Simulation summary

formula & case & functional & remark & energy of the crystal that it was cut from relative to the bulk monoclinic (P21/c) phase [meV per cation] \\
\hline
free-standing (112) slab of tetragonal (P42/nmc) Hf$_{0.5}$Zr$_{0.5}$O$_{2}$ with 8 cation layers & indexed on a 3.6 × 3.6 × 5.2 Å cell, Hf and Zr in alternate planes, bare & one-shot HSE06 on r²SCAN+rVV10 orbitals and geometries & not checked against measurements & 125.9 \\
free-standing (112) slab of tetragonal (P42/nmc) ZrO$_{2}$ with 8 cation layers & indexed on a 3.6 × 3.6 × 5.2 Å cell, with 1 × (O replaced by 2 F) on each face per 37 Å² cell & HSE06 on r²SCAN+rVV10 geometries & not checked against measurements & 95.3 \\